the reaction cyclo[C(C(CH2)(CH3))CHCHC(CH3)CHCH]* + O* → cyclo[C(C(CH)(CH3))CHCHC(CH3)CHCH]* + OH* on Ru(10-11) by harmonic transition-state theory on RPBE//rev-vdW-DF2 → log10 of the forward rate coefficient in s⁻¹ per surface site at 200 °C, for unit coverages of the reactants -0.4, log10 of the forward rate coefficient in s⁻¹ per surface site at 300 °C, for unit coverages of the reactants 2.0, log10 of the forward rate coefficient in s⁻¹ per surface site at 400 °C, for unit coverages of the reactants 3.7, log10 of the reverse rate constant in s⁻¹ at 300 °C, per site at unit coverages 4.8